Simulation summary

N12 run on Co₄LuYCa₂Ge₄ (No. 12) (remark: doubtful: the cell and its end members may not have kept one structure) finished: alloy formation enthalpy from the P3̄m1 parent compounds CaYCo₂Ge₂ and CaLuCo₂Ge₂ = 2.199 meV/atom